At the rev-vdW-DF2 level, the band of the Si-O stretch of OH bonded to Si (the lower in wavenumber of 2 such; 3 modes per cell) at the reacting site after the step Ge-O-H* + HfCl4 → Ge-O-HfCl3* + HCl (earlier: GeCl4 binds at O-H and loses Cl as HCl, then H2O replaces the grafted group's Cl with OH, releasing HCl (three times)) on (101)-oriented alpha-cristobalite SiO2 with 4.9 Q3 Si-OH surface sites per nm² (A_cell = 1.6 nm²) (remark: not checked against measurements; the product may have lower forms) shows an out-of-plane IR intensity per cell of 170 km/mol.